DFT results

Q: What does harmonic transition-state theory on RPBE//rev-vdW-DF2 give for the reaction HfCp2(NH)Cl* → HfCp2Cl* + NH* on Hf/N-terminated HfN(100) (remark: a lower path, on which other bonds change too, may exist; the barrier may be too low, as DFT didn't follow the whole path; the barrier may be far too high, as the path may not begin at the reactant's lowest pose)?
A: The log10 of the forward rate constant in s⁻¹ (200 °C) is -5.2, the log10 of the forward rate constant in s⁻¹ (300 °C) is -2.1, the log10 of the forward rate constant in s⁻¹ (400 °C) is 0.1 and the log10 of the backward rate constant in s⁻¹ (300 °C, per site at unit coverages) is 6.5.

Task: estimate the harmonic transition-state theory on r²SCAN+rVV10//rev-vdW-DF2 result for the surface reaction CCHCHCO_ads → CCHCHC_ads + O_ads on single-crystal Ir(100) (remark: the same calculation in rev-vdW-DF2 missed its lab check on barriers).
Answer: log10 of the forward rate constant in s⁻¹ (200 °C) 1.7, log10 of the forward rate constant in s⁻¹ (300 °C) 3.6, log10 of the forward rate constant in s⁻¹ (400 °C) 4.9 and log10 of the backward rate constant in s⁻¹ (300 °C, per site at unit coverages) 3.0

Q: What does harmonic transition-state theory on r²SCAN+rVV10//rev-vdW-DF2 give for the reaction Rh(CH2CHCHCH2)(Cp)* + O* → Rh(cyclo[CCHCHCHCH])(CH2CHCHCH2)* + OH* on Rh(111) precovered with 10.2 O per nm² (cell cross-section 1.57 nm^2) (remark: the same calculation in rev-vdW-DF2 missed its lab check on clean surfaces' barriers; an adsorbate's ring lies on the surface, and has nearly left its metal; the barrier may be too high, as the path starts above the reactants' lowest state; the slab's lower magnetic state isn't used; may be too fast, as any rise to the separated fragments isn't counted)?
A: The log10 of the forward rate constant in s⁻¹ (200 °C, per site at unit coverages) is -8.6, the log10 of the forward rate constant in s⁻¹ (300 °C, per site at unit coverages) is -4.7 and the log10 of the forward rate constant in s⁻¹ (400 °C, per site at unit coverages) is -1.9.

Q: What does harmonic transition-state theory on r²SCAN+rVV10//rev-vdW-DF2 give for the decomposition of CH3CH2CH2* to CH3CHCH2* and H* on the Sc/Si-terminated (010) surface of ScSi indexed with c < a < b (remark: the same calculation in rev-vdW-DF2 missed its lab check on barriers)?
A: The log10 of the forward rate constant in s⁻¹ (200 °C) is 5.5, the log10 of the forward rate constant in s⁻¹ (300 °C) is 6.9, the log10 of the forward rate constant in s⁻¹ (400 °C) is 7.9 and the log10 of the backward rate constant in s⁻¹ (300 °C, per site at unit coverages) is 9.7.

Q: What does harmonic transition-state theory on rev-vdW-DF2 give for the reaction RuOF4* → RuOF3* + F* on Ru(0001) precovered with 9.8 O per nm² (1.02 nm² cell) (remark: this method missed its lab check on clean surfaces' barriers; the layer rearranges into a higher form than its reference, and a lower one may exist; the barrier may be too high, as the path starts above the reactants' lowest state; the path may rise further; only an estimate, as no saddle converged; may be too fast, as any rise to the separated fragments isn't counted)?
A: The log10 of the forward rate constant in s⁻¹ (200 °C) is 5.7, the log10 of the forward rate constant in s⁻¹ (300 °C) is 7.0 and the log10 of the forward rate constant in s⁻¹ (400 °C) is 7.8.

Task: estimate the harmonic transition-state theory on rev-vdW-DF2 result for the reaction cyclo[CH2CH2CHCHCH]* → CpH* + H* on Al/Cu-terminated η2-CuAl(001) (axes b < c < a) (remark: this method missed its lab check on barriers).
Answer: log10 of the forward rate constant in s⁻¹ (200 °C) 2.8, log10 of the forward rate constant in s⁻¹ (300 °C) 4.7, log10 of the forward rate constant in s⁻¹ (400 °C) 6.0 and log10 of the backward rate constant in s⁻¹ (300 °C, per site at unit coverages) 4.7

Q: What does harmonic transition-state theory on r²SCAN+rVV10//rev-vdW-DF2 give for the reaction CH3CH* → CH3* + CH* on Al/Ru-terminated RuAl(110) (remark: the same calculation in rev-vdW-DF2 missed its lab check on barriers; the slab's lower magnetic state isn't used)?
A: The log10 of the forward rate constant in s⁻¹ (200 °C) is 2.5, the log10 of the forward rate constant in s⁻¹ (300 °C) is 4.5, the log10 of the forward rate constant in s⁻¹ (400 °C) is 5.9 and the log10 of the backward rate constant in s⁻¹ (300 °C, per site at unit coverages) is -0.1.

Task: estimate the harmonic transition-state theory on r²SCAN+rVV10//rev-vdW-DF2 result for CH3CHCH3(a) → CH3CCH3(a) + H(a) on the Al-terminated (10-11) face of Ni2Al3 (remark: the same calculation in rev-vdW-DF2 missed its lab check on barriers).
Answer: log10 of the forward rate constant in s⁻¹ (200 °C) 0.1, log10 of the forward rate constant in s⁻¹ (300 °C) 2.4, log10 of the forward rate constant in s⁻¹ (400 °C) 4.1 and log10 of the backward rate constant in s⁻¹ (300 °C, per site at unit coverages) 3.6

Task: estimate the harmonic transition-state theory on RPBE//rev-vdW-DF2 result for Ni(PF3)4* ⟶ Ni(PF3)3* + PF3* on Al/Ni-terminated NiAl(110) with a C2H5 areal density of 4.9 per nm² (cell cross-section 1.64 nm^2) (remark: no saddle was found on the path; may be too fast, as any rise to the separated fragments isn't counted; the reactant is unbound in this method, so this means little).
Answer: log10 of the forward rate constant in s⁻¹ (200 °C) -0.6, log10 of the forward rate constant in s⁻¹ (300 °C) 2.2 and log10 of the forward rate constant in s⁻¹ (400 °C) 4.3

Task: estimate the harmonic transition-state theory on optB88-vdW//rev-vdW-DF2 result for SiH3Cl(ads) → SiH2Cl(ads) + H(ads) on TaSi2(10-12) (Si termination, Cl precoverage 9.2 nm⁻²) (cell cross-section 1.53 nm^2) (remark: the same calculation in rev-vdW-DF2 missed its lab check on clean surfaces' barriers; the surface itself rearranges; the layer rearranges into a lower form than its reference; the layer has a lower arrangement that the search missed; the barrier may be too high, as the path starts above the reactants' lowest state; counts from the reactant's rearranged layer; the top may be too high, as its layer is in a higher form than the reactant's; may include a further rebuilding of the surface; the layer is metastable).
Answer: log10 of the forward rate constant in s⁻¹ (200 °C) -7.0, log10 of the forward rate constant in s⁻¹ (300 °C) -3.8 and log10 of the forward rate constant in s⁻¹ (400 °C) -1.6

Q: What does harmonic transition-state theory on RPBE//rev-vdW-DF2 give for the reaction Mo(CH2CHCH2)Cp(CO)2* → Mo(CH2CCH2)Cp(CO)2* + H* on Mo(111) (remark: the barrier may be far too high, as the path may not begin at the reactant's lowest pose)?
A: The log10 of the forward rate constant in s⁻¹ (200 °C) is 5.0, the log10 of the forward rate constant in s⁻¹ (300 °C) is 6.5, the log10 of the forward rate constant in s⁻¹ (400 °C) is 7.6, the log10 of the backward rate constant in s⁻¹ (300 °C, per site at unit coverages) is 0.4 and the log10 of the reaction probability per collision from the gas (300 °C) is 0.0.

Q: What does harmonic transition-state theory on rev-vdW-DF2 give for the elementary step MoO2Cl2* → MoOCl2* + O* on Mo3Si(110) (Si termination) with N(CH3)2 pre-adsorbed at 3.7 per nm² (cell cross-section 1.35 nm^2) (remark: this method missed its lab check on clean surfaces' barriers; the layer rearranges into a higher form than its reference, and a lower one may exist; the search may have missed a lower arrangement of the layer; may be too fast, as any rise to the separated fragments isn't counted)?
A: The log10 of the forward rate constant in s⁻¹ (200 °C) is 6.8, the log10 of the forward rate constant in s⁻¹ (300 °C) is 7.9, the log10 of the forward rate constant in s⁻¹ (400 °C) is 8.7 and the log10 of the reaction probability per collision from the gas (300 °C, if the layer doesn't block it) is 0.0.

Q: What does harmonic transition-state theory on r²SCAN+rVV10//rev-vdW-DF2 give for CH3CHCH2* dissociation to CH3CHCH* and H* on C54-phase TiSi2(131) with mixed Si/Ti termination (indexed with a < b < c) (remark: the same calculation in rev-vdW-DF2 missed its lab check on barriers)?
A: The log10 of the forward rate constant in s⁻¹ (200 °C) is 5.4, the log10 of the forward rate constant in s⁻¹ (300 °C) is 6.7, the log10 of the forward rate constant in s⁻¹ (400 °C) is 7.7, the log10 of the backward rate constant in s⁻¹ (300 °C, per site at unit coverages) is 5.2 and the log10 of the reaction probability per collision from the gas (300 °C) is -0.1.

Task: estimate the harmonic transition-state theory on rev-vdW-DF2 result for MoO2Br2(a) → MoOBr2(a) + O(a) on the Si-terminated (110) face of Mo5Si3 (remark: this method missed its lab check on barriers; it probably has a faster way to split).
Answer: log10 of the forward rate constant in s⁻¹ (200 °C) 9.0, log10 of the forward rate constant in s⁻¹ (300 °C) 9.7, log10 of the forward rate constant in s⁻¹ (400 °C) 10.2, log10 of the backward rate constant in s⁻¹ (300 °C, per site at unit coverages) 0.6 and log10 of the reaction probability per collision from the gas (300 °C) 0.0

Q: What does harmonic transition-state theory on optB88-vdW//rev-vdW-DF2 give for the reaction Ni(CH2CHCH2)(Cp)* → Ni(CH2CHCH)(Cp)* + H* on Ni/Si-terminated NiSi(111) precovered with 2.6 N(CH3)2 per nm² (cell cross-section 1.16 nm^2) (remark: the same calculation in rev-vdW-DF2 missed its lab check on clean surfaces' barriers; the layer rearranges into a higher form than its reference, and a lower one may exist; the barrier may be too low, as DFT didn't follow the whole path; may be too fast, as any rise to the separated fragments isn't counted)?
A: The log10 of the forward rate constant in s⁻¹ (200 °C) is 1.1, the log10 of the forward rate constant in s⁻¹ (300 °C) is 3.3 and the log10 of the forward rate constant in s⁻¹ (400 °C) is 4.7.

Task: estimate the harmonic transition-state theory on RPBE//rev-vdW-DF2 result for the reaction Ti(CH3)Cl3* + SiH3* → Ti(CH3)Cl2* + SiH3Cl* on Si/Ti-terminated Ti5Si3(0001) (remark: the program warned about an electronic state; a lower minimum lies just before the saddle; no saddle was found on the path).
Answer: log10 of the forward rate constant in s⁻¹ (200 °C, per site at unit coverages) 1.5, log10 of the forward rate constant in s⁻¹ (300 °C, per site at unit coverages) 3.8 and log10 of the forward rate constant in s⁻¹ (400 °C, per site at unit coverages) 5.4